Simulation summary

DFT-r2SCAN predicts that intermetallic Ru3PtGa4 in Pmmm has a density of states at the Fermi level of 0.33 per eV per atom. r2SCAN+rVV10 predicts that Y3Sb2S in Immm has a density of states at the Fermi level of 0.29 per eV per atom. DFT-r2SCAN gives In7Ga2Bi2 in C2/m a density of states at the Fermi level of 0.42 per eV per atom. DFT-r2SCAN gives intermetallic Ti3Rh6Al in P21/m a density of states at the Fermi level of 0.55 per eV per atom. DFT-r2SCAN gives intermetallic Ti6Ni7Zn16 in Fm-3m a density of states at the Fermi level of 0.59 per eV per atom. DFT-r2SCAN predicts that intermetallic Sc4Rh3Al in P4/mmm has a density of states at the Fermi level of 0.48 per eV per atom. DFT-r2SCAN predicts that CoUS3 in Pnma has a density of states at the Fermi level of 0.28 per eV per atom. DFT-r2SCAN gives Ta3Si (tantalum silicide) in Pnma a density of states at the Fermi level of 0.37 per eV per atom. DFT-r2SCAN predicts that intermetallic V5Ni7 in C2/m has a density of states at the Fermi level of 0.79 per eV per atom. r2SCAN+rVV10 predicts that Tl3Cr2UTe6 (thallium chromium uranium telluride) in C2/m has a density of states at the Fermi level of 0.26 per eV per atom. DFT-r2SCAN gives intermetallic Sr3Zn2Sn4 in C2/m a density of states at the Fermi level of 0.24 per eV per atom. DFT-r2SCAN predicts that Ni3VTe2S2 in Cmm2 has a density of states at the Fermi level of 0.68 per eV per atom. DFT-r2SCAN gives intermetallic Sr2PtCuIn4 in Amm2 a density of states at the Fermi level of 0.40 per eV per atom. DFT-r2SCAN gives TiNiCuZn in F-43m a density of states at the Fermi level of 0.78 per eV per atom. DFT-r2SCAN predicts that BaLaGa in P4/nmm has a density of states at the Fermi level of 0.35 per eV per atom. DFT-r2SCAN predicts that La3Ag4Si4 (lanthanum silver silicide) in Immm has a density of states at the Fermi level of 0.42 per eV per atom.